Ga<sub>6</sub>P<sub>5</sub>As [P31m, trigonal]
functional: PET-MAD-S 1.6+D3(BJ) (machine-learned potential)
lowest zone-center optical phonon frequency (negative if imaginary): 77.07 1/cm

LaY5Al4 [P4/mmm]
functional: MACE-MPA-0 (machine-learned potential)
lowest zone-center optical phonon frequency (negative if imaginary): 49.91 1/cm

Mo<sub>7</sub>W<sub>5</sub> [C2/m, monoclinic]
functional: DFT-PBEsol
lowest zone-center optical phonon frequency (negative if imaginary): 101.5 1/cm

CaPtSn [P-62m]
functional: PET-OMat-S (machine-learned potential)
lowest zone-center optical phonon frequency (negative if imaginary): 66.12 1/cm

Ga<sub>3</sub>ZnCo<sub>4</sub> [P4/mmm, tetragonal]
functional: DFT-r2SCAN
lowest zone-center optical phonon frequency (negative if imaginary): 104.4 1/cm

PdNbTiHf [P4mm, tetragonal]
functional: PET-MAD-S 1.6 (machine-learned potential)
lowest zone-center optical phonon frequency (negative if imaginary): 110.0 1/cm

PbBaCl<sub>4</sub> [P4/mmm, tetragonal]
functional: DFT-PBEsol
lowest zone-center optical phonon frequency (negative if imaginary): 32.01 1/cm

Nb<sub>2</sub>Na<sub>2</sub>Se<sub>3</sub>S [P3m1, trigonal]
functional: DFT-PBEsol
lowest zone-center optical phonon frequency (negative if imaginary): 41.92 1/cm

Ni<sub>5</sub>Co<sub>4</sub> [I4/mmm, tetragonal]
functional: MACE-MPA-0 (machine-learned potential)
lowest zone-center optical phonon frequency (negative if imaginary): 166.7 1/cm

CuNiYLa [Amm2, orthorhombic]
functional: MACE-MPA-0 (machine-learned potential)
lowest zone-center optical phonon frequency (negative if imaginary): 81.67 1/cm

Al<sub>3</sub>CuIr<sub>2</sub>Hf<sub>3</sub> [P-62m, hexagonal]
functional: DFT-PBEsol
lowest zone-center optical phonon frequency (negative if imaginary): 100.6 1/cm

Cu<sub>4</sub>NiCo [Cm, monoclinic]
functional: EAM (force field)
lowest zone-center optical phonon frequency (negative if imaginary): 106.3 1/cm

Pt3Cu4 [C2/m]
functional: DFT-PBEsol
lowest zone-center optical phonon frequency (negative if imaginary): 76.65 1/cm

W<sub>2</sub>SrO<sub>6</sub> [C2/m, monoclinic]
functional: PET-MAD-S 1.6 (machine-learned potential)
lowest zone-center optical phonon frequency (negative if imaginary): 83.73 1/cm

In<sub>2</sub>RuMg [Cmcm, orthorhombic]
functional: SevenNet-0 (machine-learned potential)
lowest zone-center optical phonon frequency (negative if imaginary): 50.55 1/cm

NaPoSe<sub>2</sub> [I4<sub>1</sub>/amd, tetragonal]
functional: PET-MAD-S 1.6 (machine-learned potential)
lowest zone-center optical phonon frequency (negative if imaginary): 54.05 1/cm

Zn<sub>3</sub>Cd<sub>3</sub>S<sub>4</sub>Se<sub>2</sub> [C2, monoclinic]
functional: DFT-PBEsol
lowest zone-center optical phonon frequency (negative if imaginary): 55.55 1/cm

NiFe<sub>2</sub> [Pnma, orthorhombic]
functional: EAM (force field)
remark: doubtful: it relaxed to a cell whose proportions differ from the given one's by over 8%
lowest zone-center optical phonon frequency (negative if imaginary): 116.8 1/cm

CuAg [P4/mmm, tetragonal]
functional: EAM (force field)
lowest zone-center optical phonon frequency (negative if imaginary): 43.95 1/cm

Ti<sub>3</sub>PN [Cmcm, orthorhombic]
functional: DFT-PBEsol
lowest zone-center optical phonon frequency (negative if imaginary): 188.9 1/cm

SrPO<sub>3</sub>F (strontium monofluorophosphate) [P2<sub>1</sub>/c, monoclinic]
functional: DFT-PBEsol
lowest zone-center optical phonon frequency (negative if imaginary): 76.72 1/cm

Fe<sub>3</sub>Ti<sub>2</sub>Zr [P4/mmm, tetragonal]
functional: DFT-r2SCAN
lowest zone-center optical phonon frequency (negative if imaginary): 107.7 1/cm

Ga5AlN3As3 [P31m]
functional: DFT-PBEsol
lowest zone-center optical phonon frequency (negative if imaginary): 74.74 1/cm

Sr2In3 [Fdd2]
functional: DFT-PBEsol
lowest zone-center optical phonon frequency (negative if imaginary): 49.69 1/cm